First-principles data

Calculations on the (100) surface of Hg2In in I4/mmm (5.5 Å film) with LDA (VWN) (remark: doubtful: it includes the strain energy of another functional's geometry) yield a surface formation energy of 0.61 J m-2.
With DFT-PBEsol, we obtain for the (110) surface of NiSi2 in Fm-3m (5.7 Å film) a density of states within about 0.2 eV of the Fermi energy of 0.497 states/eV per atom.
Calculations on HfZrSi2 in Pmc21 with DFT-PBE yield an enthalpy of formation of -0.88 eV/atom.
Calculations on a free-standing 2D crystal of BN (boron nitride) in P6̄m2, No. 187 (1 layer thick) with DFT (r2SCAN) yield a VBM depth below vacuum of 6.03 eV.
With DFT-PBE, we obtain for the (010) ordered CdSe₀.₂Te₀.₈ surface in R3m, No. 160 (slab thickness = 9.1 Å) an electron affinity χ of 3.62 eV.
With MACE-MPA-0 (machine-learned potential), we obtain for the (100) WIrO₄ surface in Cmmm, No. 65 (slab thickness = 13.2 Å) a surface formation energy of 1.09 J m-2.
Calculations on In substituting for Ga (site 3 of 3) in Ga3AlN3P in P3m1 (1 in 12) with DFT-PBEsol yield a unit-cell parameter a of 3.340 Å, a unit-cell parameter c of 11.14 Å, a mean distance between the dopant and its 3 nearest neighbours of 2.163 Å and a relative variation of the volume per atom of 1.897 %.
With DFT-PBE, we obtain for HfSSe in P3m1, No. 156 a directional harmonic mean hole mass ⟨1/m_h*⟩⁻¹ of 0.286 m₀.
Calculations on a (110) slab of stishovite (silica) in P4₂/mnm, No. 136 (slab thickness = 5.9 Å) with HSE06@PBE yield an electron affinity χ of 3.34 eV. As measured, SiO2 (amorphous) has an electron affinity of 0.9 eV (300 K, approximate).
Calculations on nitrogen incorporated on the oxygen sublattice in rutile germanium dioxide (1 out of 16) with MACE-MPA-0 (machine-learned potential) yield an energy of substitution of 4.38 eV.
With DFT-PBEsol, we obtain for KTlCl2 in P-3m1 a calculated lowest direct band-gap energy E_dir of 3.503 eV.
Calculations on a sheet of CrMn3O8 in R-3m (1 layer) with PBE+D3(BJ) yield a cleaving energy of 0.26 J m-2.